Calculated properties

BEEF-vdW on rescaled rev-vdW-DF2 geometries gives inward diffusive transport of H at the mixed Al–Rh termination of RhAl(110) (10.6 at./nm² of adsorbed H (8 per simulation cell), surface-to-subsurface migration of the weakest-bound atom between its most stable sites, final depth up to 2.15 Å, others as surface spectators) (remark: not checked against measurements) an overall energy barrier without zero-point correction of 1.19 eV. rev-vdW-DF2//r2SCAN+rVV10 predicts that the ligand transfer F* + Sn(acac)2 → acac* + SnF(acac), which hands acac to a top Zn atom (originally bonded to 4 F and 1 O) on fluorine-passivated wurtzite ZnO(10$\bar{1}$0) with 11.9 fluorine atoms per nm² (1.34 nm^2 surface supercell) (remark: r2SCAN+rVV10 missed its lab check on barriers; a higher saddle may lie on the way; a lower path may exist; the barrier may be largely the molecule's release from another site; the product has a lower form; the saddle may be that of another motion; the surface is metastable, as it has a lower form; this method's largest rise lies between other states) has an overall activation barrier including product desorption (maximum energy increase from any state to a subsequent one) of 1.58 eV.